Calculated properties

Task: estimate the r²SCAN+rVV10 result for the etch step (*Si)2(*SiF)SiF → the surface without it + SiF2(g) (SiF2 leaving, with its neighbour's F; doped with P; P in place of a subsurface Si, two bonds from the site) on Si(100)-2×1 with the dangling bond of every dimer atom saturated by one F (simulation box with 1.18 nm² in-plane area) (remark: for the first to leave a perfect terrace; for very heavy doping, and the dopant's effect is uncertain by about 0.1 eV).
Answer: dipole moment change Δμ_z per cell (z pointing out of the surface, after minus before the step, any volatile product removed) 0.09 e Å